Relaxed structures from a DFT study of interstitial H near the interface of SiO2 on Si(001)

They can include metastable forms and reference structures, such as a clean host or a free molecule. Learned potentials proposed many of the starting structures, and made any amorphous part.

A periodic cell (H7O86Si166, charge +1), relaxed in r2SCAN:
259
Lattice="12.1738 0 0 0 12.1738 0 -0.3008 0.1299 29.8115" pbc="T T T"
O 5.976 6.068 0.095
Si 9.364 11.243 0.107
O 3.813 1.383 0.207
Si 2.466 8.945 0.405
Si 2.263 0.918 0.535
O 10.422 10.082 0.475
Si 4.488 5.55 0.635
Si 11.735 7.672 0.63
Si 7.119 10.562 0.624
Si 5.291 1.915 0.695
Si 11.912 3.905 0.725
Si 7.464 6.616 0.664
Si 9.564 3.28 0.885
O 9.883 0.301 1.005
Si 2.325 10.978 1.678
Si 3.523 7.336 1.823
Si 6.116 0.074 1.92
Si 1.118 2.43 1.943
Si 7.207 8.585 1.927
Si 10.912 9.426 1.92
Si 8.418 4.962 2.026
Si 12.107 5.862 1.979
Si 4.825 3.732 2.065
Si 9.665 1.391 2.211
Si 4.176 11.556 3.142
Si 5.33 8.006 3.238
Si 0.518 10.413 3.16
Si 2.921 3.137 3.309
Si 1.768 6.636 3.256
Si 9.043 9.088 3.326
Si 7.808 0.685 3.428
Si 11.584 1.779 3.443
Si 6.647 4.281 3.403
Si 10.25 5.551 3.38
Si 1.127 8.545 4.538
Si 3.548 1.217 4.556
Si 5.995 6.174 4.638
Si 4.754 9.8 4.625
Si 10.878 3.675 4.688
Si 2.367 4.913 4.719
Si 8.444 10.957 4.664
Si -0.047 12.106 4.718
Si 7.207 2.478 4.782
Si 9.653 7.338 4.756
Si 1.782 0.606 6.012
Si 5.333 1.831 6.015
Si 0.522 4.302 6.042
Si 4.204 5.525 6.035
Si 11.523 7.968 6.015
Si 2.931 9.152 5.968
Si 6.596 10.366 6.006
Si 10.262 11.553 6.041
Si 9.066 3.069 6.074
Si 7.802 6.731 6.056
Si 9.67 1.225 7.393
Si 1.143 2.451 7.364
Si 4.777 3.672 7.378
Si 8.429 4.898 7.41
Si -0.073 6.132 7.386
Si 3.567 7.351 7.374
Si 7.204 8.556 7.404
Si 10.878 9.753 7.413
Si 2.358 10.962 7.376
Si 5.987 12.192 7.374
Si 7.823 0.636 8.73
Si 11.495 1.852 8.739
Si 2.957 3.074 8.735
Si 10.27 5.519 8.744
Si 1.753 6.722 8.743
Si 4.172 11.57 8.742
Si 6.599 4.266 8.756
Si 5.388 7.936 8.763
Si 9.041 9.143 8.767
Si 0.53 10.391 8.752
Si -0.076 0.049 10.115
Si 3.561 1.242 10.088
Si 7.231 2.452 10.115
Si 10.896 3.688 10.1
Si 2.371 4.895 10.107
Si 5.987 6.089 10.127
Si 9.634 7.303 10.129
Si 1.121 8.546 10.086
Si 4.786 9.764 10.113
Si 8.434 10.996 10.097
Si 5.388 1.837 11.448
Si 2.946 9.135 11.436
Si 1.746 0.658 11.479
Si 9.063 3.1 11.463
Si 0.564 4.271 11.466
Si 4.17 5.487 11.514
Si 7.814 6.675 11.503
Si 11.475 7.927 11.451
Si 6.609 10.396 11.46
Si 10.256 11.626 11.454
Si 9.678 1.297 12.822
Si 4.808 3.632 12.85
Si -0.047 6.097 12.798
Si 3.53 7.344 12.842
Si 7.192 8.549 12.782
Si 10.825 9.764 12.767
Si 2.332 10.956 12.767
Si 5.996 12.217 12.838
Si 1.181 2.48 12.89
Si 8.447 4.862 12.915
Si 8.987 9.197 14.125
Si 0.493 10.337 14.085
Si 4.132 11.544 14.144
Si 7.83 0.751 14.167
Si 11.492 1.906 14.215
Si 10.353 5.511 14.19
Si 1.732 6.682 14.227
Si 5.377 7.966 14.152
Si 3.049 2.999 14.282
Si 6.585 4.213 14.276
Si 9.716 7.401 15.445
Si 8.37 11.068 15.439
Si -0.108 12.159 15.43
Si 6 6.162 15.475
Si 1.017 8.522 15.532
Si 3.589 1.096 15.642
Si 10.919 3.715 15.644
Si 2.478 4.879 15.586
Si 4.818 9.767 15.561
Si 7.161 2.395 15.762
Si 7.946 6.592 16.671
Si 2.803 9.401 16.702
Si 10.273 11.443 16.736
Si 1.763 0.117 16.821
Si 6.455 10.949 16.802
Si 8.897 3.561 16.911
Si 0.674 4.317 16.938
Si 11.238 8.466 16.898
Si 5.54 1.061 17.01
Si 4.298 5.58 16.958
O 8.297 5.072 17.164
O 10.734 9.962 17.274
O 2.298 10.807 17.336
O 0.42 5.777 17.621
H 4.768 4.406 17.756
H 10.027 0.154 17.906
O 7.823 7.623 17.933
O 1.273 0.748 18.238
O 1.037 3.336 18.194
O 6.905 10.183 18.198
O 2.996 8.442 18.26
O 9.262 3.121 18.448
O 11.392 7.861 18.41
Si 4.205 7.218 18.674
Si 7.03 8.697 18.829
Si 11.738 6.355 18.861
O 5.502 8.134 18.934
O 10.396 5.495 19.034
H 2.389 8.686 18.982
Si 1.586 2.093 19.066
Si 4.614 1.361 19.209
O 3.199 2.197 19.246
Si 9.685 4.166 19.623
O 4.338 12.028 19.803
O 3.738 6.639 20.106
O 5.625 2.152 20.196
O 0.488 6.385 20.172
O 7.809 8.814 20.231
O 8.403 4.654 20.447
O 0.795 1.986 20.472
O 10.778 3.435 20.523
H 2.151 11.017 20.58
O 6.068 5.729 20.817
O 10.594 0.882 21.142
O 8.001 1.472 21.068
O 8.725 11.146 21.133
Si 3.477 11.419 21.058
Si 11.543 2.205 21.207
Si 4.694 6.353 21.412
Si 6.557 2.035 21.516
Si 7.272 4.932 21.543
Si 8.116 9.708 21.551
Si 9.112 0.448 21.652
Si 0.541 6.944 21.68
O 1.74 8.043 21.725
O 4.192 10.123 21.706
O 11.301 7.628 22.044
O 6.736 3.52 22.132
O 3.336 0.383 22.196
O 5.046 7.722 22.175
O 6.714 9.842 22.332
O 3.992 5.253 22.352
H 1.733 8.669 22.454
O 9.189 9.027 22.528
O 5.86 1.071 22.627
O 0.806 5.674 22.637
Si 5.231 9.271 22.598
O 11.785 2.652 22.742
O 7.776 5.849 22.779
Si 4.339 1.144 23.212
O 3.907 2.692 23.174
O 9.963 4.567 23.202
Si 10.383 8.223 23.228
O 9.022 0.547 23.265
Si 3.877 4.232 23.606
Si 10.996 3.513 23.866
Si 8.952 5.643 23.873
O 9.744 7.028 24.117
Si 1.08 5.306 24.185
O 11.315 9.131 24.204
O 4.96 9.421 24.193
O 2.452 4.489 24.309
O 11.296 0.234 24.449
Si 9.847 0.933 24.594
O 4.246 0.441 24.671
O -0.102 4.345 24.742
O 5.05 4.505 24.691
O 10.098 2.521 24.764
O 1.154 6.689 25.005
O 1.699 11.98 24.951
O 4.802 7.043 25.123
O 8.387 5.098 25.271
Si 5.431 8.497 25.45
O 7.058 8.49 25.581
Si 0.221 12.155 25.597
Si 11.181 9.372 25.821
Si 3.088 12.27 25.755
O 9.064 0.434 25.89
Si 4.951 5.618 25.868
O 9.584 9.42 26.049
O -0.244 10.744 26.284
Si 1.12 7.377 26.472
O 2.259 8.527 26.491
O 0.317 1.315 26.551
O 11.861 8.128 26.623
Si 8.075 9.256 26.597
O 2.91 1.392 26.717
O 3.318 11 26.72
Si 7.748 5.064 26.75
O 3.679 5.252 26.771
O 6.287 5.754 26.752
O 7.456 10.74 26.8
O 4.819 8.962 26.878
O 7.441 3.543 27.179
Si 8.275 12.084 27.178
Si 3.326 9.476 27.255
Si 1.558 1.923 27.45
O 1.751 3.544 27.605
O 1.38 6.199 27.569
O 7.265 1.024 27.749
Si 2.475 5.001 27.81
O 8.739 5.856 27.762
O 8.186 8.456 27.993
Si 7.279 2.504 28.399
O 9.323 11.715 28.351
Si 8.744 7.144 28.783
O 3.019 9.377 28.84
O 1.272 1.202 28.873
H -0.159 4.276 29.128
O 5.888 2.601 29.237
H 6.033 10.474 29.191
O 8.56 2.787 29.338
O 3.15 5.157 29.275
O 10.272 7.417 29.316
O 0.673 8.45 29.807

A periodic cell (H7O86Si166, charge +1), relaxed in r2SCAN:
259
Lattice="12.1738 0 0 0 12.1738 0 -0.3008 0.1299 29.8115" pbc="T T T"
O 5.982 6.077 0.095
Si 9.347 11.248 0.12
O 3.804 1.385 0.22
Si 2.464 8.934 0.403
O 10.409 10.091 0.483
Si 2.254 0.924 0.554
Si 4.496 5.552 0.628
Si 11.717 7.678 0.608
Si 7.105 10.568 0.639
Si 5.282 1.914 0.713
Si 11.905 3.904 0.732
Si 7.466 6.628 0.671
Si 9.555 3.287 0.885
O 9.867 0.314 1.004
Si 2.321 10.975 1.677
Si 3.514 7.329 1.825
Si 6.107 0.078 1.94
Si 7.201 8.591 1.939
Si 10.905 9.424 1.921
Si 1.11 2.435 1.961
Si 8.413 4.969 2.031
Si 12.092 5.872 1.969
Si 4.818 3.739 2.071
Si 9.653 1.4 2.215
Si 5.321 8.006 3.244
Si 0.512 10.412 3.163
Si 4.166 11.558 3.154
Si 2.916 3.144 3.323
Si 1.754 6.638 3.257
Si 9.039 9.094 3.336
Si 7.803 0.692 3.442
Si 6.641 4.289 3.411
Si 10.245 5.556 3.386
Si 11.571 1.784 3.454
Si 1.121 8.548 4.545
Si 3.544 1.222 4.571
Si 5.988 6.18 4.65
Si 4.748 9.803 4.635
Si 10.871 3.682 4.7
Si 2.355 4.92 4.729
Si 8.443 10.965 4.677
Si 12.122 12.109 4.724
Si 7.202 2.488 4.795
Si 9.647 7.342 4.764
Si 1.775 0.613 6.024
Si 5.33 1.838 6.033
Si 4.193 5.532 6.046
Si 11.517 7.973 6.022
Si 2.925 9.156 5.978
Si 6.593 10.372 6.016
Si 9.06 3.078 6.09
Si 0.513 4.309 6.059
Si 7.795 6.739 6.068
Si 10.261 11.561 6.056
Si 9.671 1.234 7.411
Si 1.138 2.457 7.38
Si 4.766 3.681 7.394
Si 8.422 4.909 7.427
Si 12.094 6.143 7.401
Si 3.563 7.358 7.388
Si 7.201 8.567 7.418
Si 10.874 9.755 7.425
Si 2.354 10.967 7.386
Si 5.989 12.196 7.392
Si 7.829 0.637 8.752
Si 11.494 1.863 8.764
Si 2.947 3.083 8.758
Si 6.59 4.278 8.771
Si 10.262 5.537 8.762
Si 1.747 6.734 8.758
Si 5.385 7.947 8.777
Si 9.037 9.152 8.785
Si 0.526 10.391 8.762
Si 4.169 11.574 8.754
Si 3.553 1.241 10.102
Si 7.227 2.461 10.123
Si 10.898 3.712 10.117
Si 2.363 4.912 10.128
Si 5.982 6.105 10.145
Si 1.121 8.555 10.109
Si 4.782 9.772 10.131
Si 8.443 10.998 10.132
Si -0.081 12.216 10.127
Si 9.628 7.319 10.155
Si 1.737 0.64 11.491
Si 5.384 1.839 11.454
Si 9.06 3.12 11.466
Si 0.558 4.305 11.499
Si 4.163 5.514 11.532
Si 7.804 6.693 11.531
Si 11.474 7.94 11.475
Si 2.946 9.146 11.463
Si 6.605 10.401 11.482
Si 10.274 11.619 11.497
Si 9.678 1.319 12.819
Si 4.804 3.645 12.834
Si 7.175 8.562 12.822
Si 10.863 9.759 12.829
Si 2.337 10.956 12.812
Si 1.162 2.47 12.868
Si 8.451 4.875 12.931
Si -0.047 6.139 12.852
Si 3.525 7.364 12.883
Si 5.984 12.222 12.855
Si 8.991 9.196 14.146
Si 7.83 0.768 14.154
Si 11.48 1.93 14.216
Si 3.031 2.988 14.225
Si 10.342 5.538 14.234
Si 5.357 7.993 14.212
Si 0.541 10.307 14.182
Si 4.14 11.542 14.191
Si 6.577 4.225 14.266
Si 1.73 6.737 14.294
Si 8.4 11.095 15.42
Si -0.117 12.184 15.418
Si 2.446 4.837 15.514
Si 5.967 6.145 15.483
Si 9.693 7.421 15.508
Si 3.589 1.143 15.629
Si 7.161 2.41 15.746
Si 10.926 3.729 15.675
Si 1.12 8.549 15.735
Si 4.794 9.785 15.656
Si 7.894 6.577 16.7
Si 10.282 11.47 16.744
Si 1.734 0.232 16.795
Si 6.505 10.962 16.779
Si 8.889 3.559 16.904
Si 4.23 5.473 16.876
Si 11.244 8.493 16.942
Si 5.555 1.065 16.987
Si 0.694 4.363 16.957
Si 2.885 9.491 17.041
O 8.268 5.058 17.189
O 10.726 9.992 17.304
O 2.301 10.975 17.342
O 0.42 5.838 17.608
H 4.664 4.355 17.762
H 3.78 6.588 17.753
H 10.02 0.19 17.904
O 7.661 7.578 17.979
O 1.199 0.891 18.193
O 7.038 10.235 18.184
O 1.131 3.474 18.27
O 9.258 3.083 18.436
O 11.315 7.871 18.455
O 3.185 8.995 18.644
Si 11.706 6.365 18.851
Si 7.183 8.794 18.894
O 10.379 5.464 18.957
Si 1.61 2.165 19.078
Si 4.636 1.311 19.185
O 3.227 2.142 19.285
O 5.689 8.429 19.427
Si 9.699 4.144 19.584
O 4.322 11.938 19.74
Si 4.16 8.502 19.789
O 0.378 6.342 20.213
O 8.155 8.883 20.178
O 5.628 2 20.264
O 8.42 4.627 20.422
O 0.857 2.05 20.512
O 10.806 3.458 20.508
O 3.737 7.08 20.455
O 6.048 5.656 20.739
H 2.099 11.006 20.661
Si 3.494 11.29 20.964
O 8.069 1.508 21.077
O 10.673 0.928 21.177
Si 11.595 2.268 21.227
O 4.184 9.66 21.21
O 8.832 11.206 21.156
Si 6.61 2.002 21.546
Si 7.28 4.902 21.494
Si 4.775 6.3 21.477
Si 8.213 9.775 21.521
H 2.378 7.748 21.562
Si 9.193 0.508 21.676
Si 0.388 6.957 21.702
O 1.533 8.096 21.867
O 11.14 7.649 22.018
O 6.725 3.511 22.109
O 6.668 9.928 22.059
O 3.992 5.161 22.288
O 5.333 7.569 22.332
O 3.684 12.118 22.319
Si 5.345 9.157 22.504
O 6 1.065 22.734
O 0.671 5.701 22.677
O 7.756 5.838 22.727
O 9.079 9.103 22.681
O 11.803 2.718 22.766
O 3.9 2.543 23.113
O 9.936 4.57 23.22
O 9.055 0.591 23.283
Si 4.47 1.026 23.273
Si 10.308 8.24 23.264
Si 3.832 4.109 23.536
Si 10.985 3.542 23.898
Si 8.903 5.639 23.862
O 4.979 9.456 24.044
O 9.67 7.032 24.137
O 2.378 4.374 24.164
Si 1.054 5.289 24.186
O 11.288 9.117 24.209
O 11.323 0.255 24.455
Si 9.874 0.95 24.621
O 4.966 4.478 24.636
O 4.31 0.441 24.771
O 10.109 2.537 24.799
O -0.136 4.373 24.799
O 1.244 6.629 25.048
O 4.779 7.066 25.048
O 1.734 12.019 24.962
O 8.304 5.085 25.241
Si 5.408 8.524 25.365
O 7.033 8.541 25.511
Si 0.245 12.16 25.602
Si 3.098 0.125 25.81
Si 4.884 5.625 25.793
Si 11.178 9.37 25.82
O 9.088 0.43 25.904
O 9.58 9.428 26.062
O -0.225 10.738 26.266
Si 1.124 7.372 26.482
O 2.239 8.546 26.493
O 0.324 1.312 26.567
O 11.854 8.109 26.597
Si 8.053 9.272 26.569
O 2.915 1.434 26.747
Si 7.681 5.072 26.73
O 3.592 5.287 26.679
O 6.211 5.75 26.692
O 4.789 9.022 26.768
O 7.443 10.759 26.774
O 3.271 11.034 26.792
O 7.385 3.559 27.185
Si 8.271 12.091 27.181
Si 3.307 9.488 27.255
Si 1.548 1.945 27.472
O 1.727 3.569 27.606
O 1.364 6.23 27.622
O 7.265 1.039 27.737
O 8.674 5.877 27.728
Si 2.459 5.023 27.8
O 8.127 8.452 27.954
Si 7.264 2.512 28.404
O 9.303 11.705 28.359
Si 8.714 7.158 28.762
O 3.048 9.334 28.843
O 1.261 1.226 28.893
H -0.166 4.266 29.134
O 3.202 5.157 29.23
H 6.023 10.484 29.201
O 5.879 2.589 29.25
O 8.553 2.807 29.327
O 10.25 7.438 29.282
O 0.663 8.458 29.794

A periodic cell (H7O86Si166, charge -1), relaxed in r2SCAN:
259
Lattice="12.1738 0 0 0 12.1738 0 -0.3008 0.1299 29.8115" pbc="T T T"
O 0.98 8.326 0.007
O 5.987 6.068 0.109
Si 9.372 11.25 0.117
O 3.825 1.387 0.217
Si 2.476 8.948 0.412
Si 2.275 0.922 0.55
O 10.434 10.093 0.487
Si 4.499 5.549 0.649
Si 11.741 7.677 0.643
Si 7.129 10.565 0.638
Si 5.303 1.919 0.71
Si 11.922 3.908 0.742
Si 7.474 6.617 0.684
Si 9.573 3.285 0.903
O 9.887 0.312 1.01
Si 2.337 10.98 1.691
Si 3.531 7.338 1.832
Si 6.127 0.077 1.935
Si 7.217 8.588 1.944
Si 10.922 9.431 1.933
Si 1.129 2.432 1.959
Si 8.427 4.965 2.046
Si 12.115 5.868 1.992
Si 4.835 3.734 2.081
Si 9.674 1.394 2.227
Si 0.528 10.415 3.176
Si 4.187 11.558 3.159
Si 2.931 3.139 3.327
Si 1.778 6.64 3.27
Si 5.338 8.007 3.252
Si 9.054 9.092 3.341
Si 7.819 0.687 3.445
Si 6.656 4.283 3.423
Si 10.261 5.554 3.398
Si 11.594 1.779 3.458
Si 3.556 1.218 4.575
Si 1.136 8.547 4.557
Si 4.762 9.8 4.642
Si 10.889 3.676 4.704
Si 2.376 4.917 4.735
Si 6.004 6.178 4.656
Si 8.454 10.959 4.682
Si -0.037 12.107 4.735
Si 7.217 2.48 4.801
Si 9.664 7.342 4.773
Si 1.79 0.606 6.033
Si 5.342 1.833 6.034
Si 11.533 7.969 6.035
Si 2.94 9.153 5.989
Si 6.606 10.364 6.024
Si 9.077 3.071 6.091
Si 0.532 4.306 6.06
Si 4.212 5.529 6.054
Si 7.812 6.734 6.074
Si 10.272 11.554 6.062
Si 9.678 1.227 7.412
Si 1.153 2.454 7.382
Si 4.787 3.676 7.396
Si 8.442 4.901 7.427
Si -0.064 6.134 7.409
Si 3.575 7.352 7.398
Si 7.215 8.557 7.428
Si 10.888 9.753 7.437
Si 2.365 10.962 7.399
Si 5.992 12.19 7.389
Si 7.827 0.631 8.742
Si 11.504 1.858 8.757
Si 2.966 3.079 8.755
Si 6.613 4.269 8.77
Si 10.279 5.522 8.769
Si 1.76 6.726 8.77
Si 5.398 7.937 8.787
Si 9.053 9.139 8.794
Si 0.538 10.39 8.78
Si 4.181 11.569 8.764
Si -0.07 0.055 10.132
Si 3.57 1.245 10.106
Si 7.236 2.449 10.123
Si 10.906 3.69 10.124
Si 2.375 4.895 10.132
Si 6.003 6.089 10.148
Si 1.125 8.545 10.122
Si 4.791 9.764 10.139
Si 8.442 10.997 10.114
Si 9.65 7.302 10.164
Si 1.754 0.661 11.495
Si 5.397 1.843 11.466
Si 9.062 3.093 11.473
Si 0.567 4.285 11.499
Si 4.181 5.494 11.527
Si 7.824 6.676 11.536
Si 11.486 7.921 11.499
Si 2.954 9.134 11.468
Si 6.622 10.391 11.481
Si 10.265 11.622 11.47
Si 9.685 1.295 12.836
Si 7.204 8.554 12.82
Si 10.84 9.774 12.79
Si 2.34 10.969 12.789
Si 6.009 12.221 12.849
Si 1.186 2.48 12.908
Si 4.8 3.637 12.868
Si 8.442 4.84 12.931
Si -0.029 6.098 12.856
Si 3.555 7.337 12.869
Si 9.004 9.211 14.149
Si 0.509 10.333 14.102
Si 4.153 11.544 14.146
Si 7.839 0.752 14.189
Si 11.501 1.887 14.234
Si 10.335 5.486 14.2
Si 5.383 7.984 14.178
Si 3.042 3.01 14.312
Si 6.57 4.233 14.29
Si 1.767 6.705 14.269
H 11.508 7.871 14.705
Si 9.907 7.469 15.43
Si -0.109 12.136 15.438
Si 6.016 6.183 15.502
Si 0.894 8.509 15.548
Si 8.374 11.067 15.468
Si 3.587 1.09 15.636
Si 10.929 3.702 15.637
Si 2.515 4.903 15.623
Si 4.748 9.77 15.572
Si 7.153 2.41 15.762
Si 8.038 6.657 16.592
Si 1.77 0.087 16.815
Si 2.749 9.312 16.793
Si 6.426 10.925 16.784
Si 10.261 11.493 16.786
Si 8.9 3.588 16.884
Si 0.669 4.361 16.937
Si 5.538 1.054 17.002
Si 4.335 5.577 17.017
O 8.348 5.114 17.103
Si 11.207 8.592 17.101
O 2.294 10.8 17.334
O 10.684 10.086 17.526
O 0.339 5.816 17.608
H 4.827 4.362 17.737
H 9.995 0.338 17.838
O 7.868 7.66 17.887
O 1.275 0.785 18.207
O 1.034 3.388 18.211
O 3.058 8.416 18.166
O 6.865 10.175 18.197
O 9.221 3.141 18.435
Si 4.144 7.304 18.646
O 11.36 7.907 18.587
Si 7.032 8.679 18.803
Si 11.702 6.367 18.892
Si 1.584 2.12 19.043
O 5.545 8.065 18.974
O 10.348 5.513 19.05
Si 4.606 1.368 19.197
O 3.196 2.217 19.25
Si 9.658 4.17 19.611
O 4.326 12.045 19.811
O 3.713 6.72 20.136
O 5.62 2.151 20.201
O 0.449 6.256 20.203
O 7.833 8.811 20.204
O 0.786 1.993 20.453
O 10.75 3.424 20.507
O 8.386 4.629 20.471
H 2.148 10.988 20.592
O 6.057 5.716 20.821
Si 3.472 11.398 21.049
O 10.59 0.877 21.144
O 8.002 1.484 21.088
H 2.409 7.932 21.077
O 8.707 11.153 21.117
Si 11.535 2.207 21.183
Si 4.69 6.362 21.396
Si 6.547 2.033 21.517
Si 8.136 9.693 21.52
Si 9.108 0.443 21.645
Si 7.253 4.921 21.552
Si 0.564 6.893 21.676
O 4.244 10.124 21.686
O 1.746 7.988 21.776
O 11.347 7.605 22.076
O 3.335 0.353 22.211
O 6.713 3.514 22.153
O 5.054 7.705 22.21
O 3.986 5.254 22.343
O 6.754 9.797 22.345
O 9.24 9.04 22.486
O 5.86 1.062 22.632
Si 5.253 9.262 22.592
O 11.775 2.652 22.724
O 0.799 5.634 22.666
O 7.764 5.837 22.791
Si 4.336 1.132 23.205
O 3.908 2.685 23.174
O 9.979 4.588 23.212
Si 10.41 8.228 23.216
O 9.025 0.516 23.266
Si 3.88 4.23 23.591
Si 10.998 3.51 23.854
Si 8.955 5.657 23.87
O 9.728 7.052 24.111
Si 1.084 5.278 24.203
O 11.301 9.141 24.225
O 4.99 9.433 24.195
O 2.466 4.475 24.326
O 11.299 0.241 24.464
Si 9.843 0.929 24.585
O 4.249 0.45 24.682
O 10.08 2.519 24.741
O 5.051 4.511 24.684
O -0.091 4.3 24.759
O 1.143 6.646 25.046
O 1.699 11.996 24.962
O 4.81 7.052 25.135
O 8.402 5.11 25.279
Si 5.44 8.507 25.449
O 7.067 8.489 25.605
Si 0.223 12.159 25.608
Si 11.187 9.373 25.833
Si 3.09 12.274 25.758
O 9.066 0.44 25.894
Si 4.952 5.619 25.861
O 9.594 9.425 26.095
O -0.239 10.749 26.299
Si 1.124 7.369 26.487
O 2.268 8.515 26.503
O 0.319 1.316 26.571
O 11.871 8.133 26.641
Si 8.079 9.26 26.619
O 2.916 1.391 26.732
O 3.311 11.001 26.726
Si 7.755 5.072 26.751
O 3.683 5.257 26.775
O 6.287 5.745 26.753
O 7.46 10.746 26.817
O 4.825 8.975 26.879
O 7.461 3.55 27.191
Si 8.284 12.09 27.185
Si 3.329 9.476 27.256
Si 1.565 1.925 27.461
O 1.76 3.547 27.618
O 1.391 6.206 27.606
O 7.278 1.032 27.761
Si 2.486 5.005 27.821
O 8.737 5.87 27.77
O 8.178 8.466 28.022
Si 7.293 2.512 28.411
O 9.331 11.722 28.361
Si 8.746 7.15 28.8
O 3.026 9.381 28.845
O 1.282 1.208 28.888
H -0.154 4.275 29.143
O 5.901 2.606 29.248
H 6.043 10.479 29.205
O 3.171 5.148 29.283
O 10.277 7.423 29.327
O 8.571 2.795 29.352
